DFT results

Compound & Symmetry & System & Theory & Remark & Result \\
\hline
W$_2$O$_3$Se$_3$ & Cmm2 & at 2 gigapascals & PBE+D3(BJ) & - & V/N 22.7 Å³/atom \\
Ti$_2$NiCrO$_6$ & R3 & - & PBE & not the ground state & enthalpy of formation -2.29 eV atom⁻¹ \\
Al$_2$Se$_2$Te & - & 2D slab & PBE & - & DOS near E$_F$ (about ±0.2 eV) 0.211 states/eV per atom \\
NiMgKO$_6$I & P312 & - & CHGNet 0.3.0+D3(BJ) (machine-learned potential) & - & V/N 15.0 Å³/atom \\
GaTe & - & sheet, on the lattice of GaSe & PBEsol & - & conduction-band effective mass 0.27 m0 \\
Ba$_2$PCl & R$\bar{3}$m & +1.6% uniaxial strain parallel to [11$\bar{2}$0] & PBE+D3(BJ) & - & calculated band gap 1.12 eV \\
Bi$_2$SSe$_2$ & - & 2D slab & r2SCAN & doubtful: it includes the strain energy of another functional's geometry & enthalpy of formation -0.42 eV atom⁻¹ \\
Al$_6$PAs$_3$Sb$_2$ & P3m1 & +0.8% isotropic strain within the (10$\bar{1}$0) plane & PBE & - & calculated band gap 0.28 eV \\
BiSbSe3 & R3m & +1% biaxial strain in the (0001) plane & LDA & without LO-TO splitting & maximum zone-center phonon frequency (no LO-TO splitting) 195 1/cm \\
zinc-blende SiGe & F-43m & - & GW (G0W0 from PBE) & - & calculated E$_g$^dir 2.138 eV \\
BaSnRu2O6 & P4/mmm & - & PBE & - & calculated density 7.182 g/cm^3; mean nearest-neighbour distance 2.152 Å; cell parameter a 4.012 Å; cell parameter along the c axis 7.960 Å; Sn-site bond length averaged over the 12 nearest neighbours 2.775 Å \\
Zr$_{10}$SiAsSb$_6$ & P$\bar{3}$1m & +1% uniaxial strain parallel to [0001] & PBE & - & DOS near E$_F$ (about ±0.4 eV) 0.489 states/eV per atom \\